DFT results

Crystal, Symmetry, Method, Theoretical TASK band gap indirectness (E_dir − Eg) [eV]
elpasolite LaNaCs2F6, -, TASK, 0.00
Th2Na3CsF12, P3, TASK, 0.07
magnesium carbodiimide (MgCN2), Pnnm, TASK, 0.53
BeMgRb2F6, Fm-3m, TASK, 0.00
ZrSrBaO4, C2/m, TASK, 0.11
TiMgN2, R-3m, TASK, 1.04
LuCsO2, R-3m, TASK, 0.31